DFT results

When B2 CoFe ((111) plane strained biaxially by -1%) is calculated with r2SCAN meta-GGA, the lowest optical phonon at the zone centre (negative if imaginary) is 277.8 cm⁻¹.

We ran r2SCAN meta-GGA on NbCd2 (space group P6/mmm) and found that its volume is 19.5 Å³/atom.

We ran HSE06 hybrid DFT on SrLaAgSSe2 (space group Cmcm) and found that its lowest optical phonon at the zone centre (negative if imaginary) is 48.15 cm⁻¹.

When Mg2Zn2SeTe3 (space group Cm, No. 8) is calculated with r2SCAN meta-GGA, the lattice constant a is 14.52 Å, the lattice constant b is 4.345 Å, the lattice constant c is 7.565 Å, the density is 4.534 g/cm³, the mean distance to the nearest neighbour is 2.602 Å and the β of the conventional cell is 100.2 °.

When Hf2N2S (space group Immm, No. 71) (under uniaxial strain of -1.2% in the [010] direction) is calculated with sX-LDA, the theoretical smallest direct gap is 2.723 eV.

When TiRh7 (space group Fm-3m, No. 225) (ε_biax = +3% in the (001) plane, all other strains zero) is calculated with r2SCAN meta-GGA (remark: without LO-TO splitting), the highest zone-center phonon is 223 cm-1.

We ran mBEEF on Zr2Si2TeSe (space group P4mm, No. 99) (remark: doubtful: it relaxed to a cell whose proportions differ from the given one's by over 8%) and found that its volume is 22.8 Å³/atom.

When Au4SnSiS6 (space group Cm, No. 8) is calculated with HISS (remark: doubtful: it relaxed to a cell whose proportions differ from the given one's by over 8%), the theoretical band gap is 2.80 eV.